Computed values

Task: estimate the DFT-r2SCAN result for orthorhombic K₂CuAuS₄ [Amm2, no. 38].
Answer: net spin moment 0.00 μB/atom

Task: estimate the r2SCANh result for cubic Ag₃Sn₂Ge₃P₆ [I-43m, no. 217].
Answer: net spin moment 0.00 μB/atom

Task: estimate the DFT-r2SCAN result for tetragonal HfMoN [P4/nmm, no. 129].
Answer: net spin moment 0.00 μB/atom

Q: What does DFT-r2SCAN give for orthorhombic Ni₂HfTe₂ [Pnma, no. 62] (remark: the magnetic order is undecided)?
A: The net spin moment is 0.00 μB/atom.

Q: What does r2SCAN+D4 give for V2Te3I4 [P-3m1] (remark: the magnetic order is undecided)?
A: The net spin moment is 0.67 μB/atom.

Task: estimate the DFT-r2SCAN result for hexagonal Ta₂CN [P6₃/mmc, no. 194].
Answer: net spin moment 0.00 μB/atom

Task: estimate the DFT-r2SCAN result for Sc7Ti4N12 [P1].
Answer: net spin moment 0.00 μB/atom

Task: estimate the r2SCAN+D4 result for rhombohedral PtSeS [R3m, no. 160].
Answer: net spin moment 0.00 μB/atom

Q: What does r2SCAN+D4 give for AgBiTe3 [R-3m]?
A: The net spin moment is 0.00 μB/atom.

Task: estimate the DFT-r2SCAN result for VO(AsO4) [C2].
Answer: net spin moment 0.00 μB/atom

Q: What does DFT-r2SCAN give for tetragonal Fe₃Rh₂ [I4/mmm, no. 139]?
A: The net spin moment is 2.28 μB/atom.
Experiment gives Fe0.6Rh0.4 (alloy) a saturation moment per atom of 2.26 μB (0 K).

Q: What does DFT-r2SCAN give for orthorhombic InGa₂SnO₆ [Pnnm, no. 58]?
A: The net spin moment is 0.00 μB/atom.

Q: What does DFT-r2SCAN give for tetragonal Cs₂Rh₂CuZnAs₂S₂ [P-4m2, no. 115]?
A: The net spin moment is 0.00 μB/atom.

Q: What does DFT-r2SCAN give for monoclinic Ti₅O₈ [C2/m, no. 12]?
A: The net spin moment is 0.00 μB/atom.

Task: estimate the r2SCAN+U result for monoclinic Tl₂Pb₂Cu₂GeSiO₈ [P2₁, no. 4].
Answer: net spin moment 0.00 μB/atom

Q: What does r2SCAN+rVV10 give for triclinic (NO)(CO₂)(BF₄) [P-1, no. 2]?
A: The net spin moment is 0.00 μB/atom.

Q: What does DFT-HSE06 give for tetragonal ZnGa₂HfN₄ [I-42m, no. 121]?
A: The net spin moment is 0.00 μB/atom.

Q: What does DFT-HSE06 give for cubic K₆NaAlGeO₇ [P2₁3, no. 198]?
A: The net spin moment is 0.00 μB/atom.

Task: estimate the r2SCAN+rVV10 result for half-Heusler TiNiGe.
Answer: net spin moment 0.00 μB/atom

Q: What does DFT-r2SCAN give for tetragonal AgZn₂GaO₄ [I-42m, no. 121]?
A: The net spin moment is 0.00 μB/atom.

Task: estimate the r2SCAN+rVV10 result for Ag2HgSiTe4 [I-42m].
Answer: net spin moment 0.00 μB/atom

Q: What does r2SCAN+U give for rhombohedral tricalcium tungstate (Ca₃WO₆) [R3, no. 146]?
A: The net spin moment is 0.00 μB/atom.

Q: What does DFT-r2SCAN give for tetragonal Sr₂Sc₂Ta₃Fe₂Co₂Sb₅S₂ [I-4m2, no. 119]?
A: The net spin moment is 0.00 μB/atom.

Task: estimate the r2SCAN+rVV10 result for monoclinic RbKSi₆As₆ [Cm, no. 8].
Answer: net spin moment 0.00 μB/atom